Computed values

## polar orthorhombic hafnia [Pca2_1, #29], Si-vacancy pair (Si_Hf–Vac_O), charge +1, spin 1/2, on the O site with 4 Hf at a mean 2.18 Å, about C1 symmetry, nucleus: Hf with 6 O at 2.05 to 2.24 Å, 3.37 Å from the atom with the most spin
DD-PBE0 on HSE06 geometries results
remark: the electron may be partly the host's own
net spin on the atom (in its Voronoi cell): 0.150 electrons